First-principles data

Mn2Ga2Se5, sheet, two layers, parallel, Se over a deeper Se
functional: BEEF-vdW
remark: doubtful
spin polarization near the Fermi level: 14.60 %